Simulation summary

Calculations on NiZn2Si2 (nickel zinc silicide) (No. 12) with r²SCAN yield an average QTAIM atomic volume of Ni of 13.3 Å³, an average QTAIM atomic volume of Zn of 13.0 Å³ and an average QTAIM atomic volume of Si of 15.3 Å³. With r²SCAN, we obtain for intermetallic V12PtGa3 (No. 47) an average QTAIM atomic volume of V of 12.0 Å³, an average QTAIM atomic volume of Pt of 22.3 Å³ and an average QTAIM atomic volume of Ga of 17.4 Å³.